Computed values

Formula  Symmetry  Case  measured  Functional  Calculated energy gap [eV]
Pd2 Pt1 Se3 Te3  R3  -  -  N12-SX  0.00
iron mercury oxide (FeHgO)  C2/m  -  -  MGGAC  0.00
intermetallic HfTa5Mo4  P4/mmm  (101) face, d_slab = 9.5 Å  -  r2SCAN meta-GGA  0.00
scandium vanadium antimonide (ScVSb)  Pnma  (001) face, d_slab = 12.6 Å  -  r2SCAN meta-GGA  0.00
iridium cobalt silicide (IrCo3Si2)  Pmc2_1  -  -  DFT (PBEsol)  0.00
rubidium lutetium fluoride (Rb3LuF6)  C2/m  (010) face, d_slab = 13.1 Å  -  HSE06 hybrid DFT  7.28
intermetallic V2CuGa  P2_1/m  (010) face, d_slab = 4.7 Å  -  HSE06 hybrid DFT  0.00
indium bismuth selenide (In3BiSe)  P2_1/m  (100) face, d_slab = 13.0 Å  -  HLE17  0.00
In4 P3 Sb1  -  (11-20) slab, slab thickness ca. 11 Å, Miller indices {110} in the underlying cubic lattice, As substitution at the outermost Sb positions  -  HSE12s  1.25
intermetallic Ni2AgAl3  P3m1  -  -  HSE06 hybrid DFT  0.00
intermetallic V5Cr4  I4/mmm  (110) face, d_slab = 18.4 Å  -  DFT (PBEsol)  0.00
Co2TlSe2  I4/mmm  -  -  HSE06 hybrid DFT  0.00
B1 cadmium monosulfide  -  -  CdS (phase not stated): band gap = 2.4 eV (bulk crystal)  DD-RSH-CAM  1.57
magnesium indium nitride (Mg4In2N)  I4_1/amd  (110) face, d_slab = 6.2 Å  -  HSE06 hybrid DFT  0.00
titanium indium nitride (Ti2In2N)  R-3m  (11-20) face, d_slab = 6.2 Å  -  r2SCAN meta-GGA  0.00
InAl2GaP2Sb2  P1  -  -  HSE06 hybrid DFT  1.73